Computed values

HSE06 predicts that tetragonal LaZr₂Ir₂ (I4/mmm) has a N(E) within ~0.2 eV of EF of 0.662 states/eV per atom.

r2SCAN+rVV10 predicts that monoclinic CoPt₂Ni₃(010) surface (Cm) (7.9 Å slab) has a N(E) within ~0.2 eV of EF of 0.807 states/eV per atom, a spin polarisation in the vicinity of the Fermi level of -67.54 % and a largest atomic spin magnetic moment of 2.205 μ_B.

r2SCAN+D3(BJ) gives a sheet of ScHfTe4 (P2/m) (2 layers) a N(E) within ~0.2 eV of EF of 0.392 states/eV per atom.

r2SCAN+SOC gives tetragonal MgPd₅Al₄(101) surface (P4/mmm) (8.9 Å slab) a N(E) within ~0.2 eV of EF of 0.369 states/eV per atom.

LDA gives Ba2PtCu (R3m) a N(E) within ~0.2 eV of EF of 0.895 states/eV per atom.

PBEsol predicts that tetragonal SrIrNiSb₂(100) surface (P4/nmm) (13.6 Å slab) has a N(E) within ~0.2 eV of EF of 0.637 states/eV per atom.

PBEsol predicts that tetragonal In₂BSb₃(100) surface (I4̄m2) (6.4 Å slab) has a N(E) within ~0.2 eV of EF of 0.221 states/eV per atom.

r2SCAN predicts that the (010) surface of Cu7Zn2Ga2 (Imm2) (5.4 Å film) (remark: doubtful) has a N(E) within ~0.2 eV of EF of 0.397 states/eV per atom.

r2SCAN gives the (001) surface of Y2Pt6Al (C2/m) (12.0 Å film) a N(E) within ~0.2 eV of EF of 0.434 states/eV per atom.

r2SCAN predicts that cubic ordered W₀.₅Mo₀.₅(111) surface (Fd3̄m) (14.5 Å slab) has a N(E) within ~0.2 eV of EF of 0.457 states/eV per atom.

r2SCAN predicts that β′-TiCu₄ has a N(E) within ~0.2 eV of EF of 0.483 states/eV per atom.

GAM gives a (100) surface slab of Zr₂Ge (ca. 8 Å thick, outermost germanium exchanged for silicon) a N(E) within ~0.2 eV of EF of 1.236 states/eV per atom.

r2SCAN predicts that orthorhombic Ca₃MgIn(001) surface (Cmcm) (8.2 Å slab) has a N(E) within ~0.2 eV of EF of 0.715 states/eV per atom.

r2SCAN+rVV10 predicts that orthorhombic MgYAl₄(100) surface (Immm) (8.9 Å slab) has a N(E) within ~0.2 eV of EF of 0.505 states/eV per atom.

HSE06 gives tetragonal FeNi₅Ga₂(100) surface (I4/mmm) (3.7 Å slab) (remark: doubtful) a N(E) within ~0.2 eV of EF of 0.224 states/eV per atom and a spin polarisation in the vicinity of the Fermi level of 19.07 %.

PBEsol predicts that tetragonal CaFeCoC₂(100) surface (I4̄m2) (5.1 Å slab) has a N(E) within ~0.2 eV of EF of 0.526 states/eV per atom.

r2SCAN predicts that tetragonal La₂ScTe₂S₂(100) surface (I4/mmm) (4.8 Å slab) has a N(E) within ~0.2 eV of EF of 0.758 states/eV per atom.

r2SCAN+rVV10 gives rhombohedral Co₃Pd₂Ni₃(112̄0) surface (R3m) (6.4 Å slab) a N(E) within ~0.2 eV of EF of 0.844 states/eV per atom, a spin polarisation in the vicinity of the Fermi level of -63.36 % and a largest atomic spin magnetic moment of 2.145 μ_B.

r2SCAN+rVV10 gives rhombohedral W₂Co₃Ni₃(101̄0) surface (R32) (9.7 Å slab) (remark: doubtful: the cells may be in different spin or electronic states, so their differences needn't come from the stated change) a N(E) within ~0.2 eV of EF of 0.926 states/eV per atom.

HSE06 predicts that a (001) surface slab of HfGe (ca. 10 Å thick, outermost germanium exchanged for nickel) has a N(E) within ~0.2 eV of EF of 0.512 states/eV per atom.

r2SCAN predicts that orthorhombic Hf₂BN(100) surface (Cmcm) (8.3 Å slab) (remark: doubtful) has a N(E) within ~0.2 eV of EF of 0.427 states/eV per atom.

LDA gives tetragonal CaCu₈As₄(101) surface (I4/m) (10.7 Å slab) a N(E) within ~0.2 eV of EF of 0.401 states/eV per atom.

PBEsol gives CoAg3Zn4 (P4/mmm) a N(E) within ~0.2 eV of EF of 0.333 states/eV per atom, a Voigt–Reuss–Hill shear modulus of 45.66 GPa, an E_Hill of 122.1 GPa, a c11 of 188.1 GPa, a c12 of 84.21 GPa and a c13 of 110.9 GPa.

rVV10 gives a 2D sheet of α-triniobium octabromide (2 ML) a N(E) within ~0.2 eV of EF of 0.490 states/eV per atom.

r2SCAN gives a (112̄0) surface slab of PtFeO₂ (thickness: approx. 8 Å, indexing: ordered cell) a N(E) within ~0.2 eV of EF of 0.537 states/eV per atom, a spin polarisation in the vicinity of the Fermi level of 11.26 % and a largest atomic spin magnetic moment of 3.805 μ_B.

HSE06 gives monoclinic RuRh₂Pt₆(010) surface (C2/m) (5.8 Å slab) a N(E) within ~0.2 eV of EF of 1.066 states/eV per atom.

HISS predicts that tetragonal MoPt₄ (I4/m) has a N(E) within ~0.2 eV of EF of 0.628 states/eV per atom.

r2SCAN gives rhombohedral Au₃Al₂(101̄1) surface (R3̄m) (10.5 Å slab) a N(E) within ~0.2 eV of EF of 0.354 states/eV per atom.

LDA gives the (11-20) surface of Ag3Cu (P-6m2) (8.4 Å film) a N(E) within ~0.2 eV of EF of 0.277 states/eV per atom.

vdW-DF3-opt1 predicts that hexagonal Zr₂In (P6₃/mmc) has a N(E) within ~0.2 eV of EF of 1.081 states/eV per atom.

r2SCAN+SOC gives rhombohedral Ta₂VC₂(112̄0) surface (R3̄m) (9.2 Å slab) a N(E) within ~0.2 eV of EF of 0.566 states/eV per atom.

HSE06 gives monoclinic FePdSb₄(010) surface (P2₁/c) (12.7 Å slab) a N(E) within ~0.2 eV of EF of 0.201 states/eV per atom.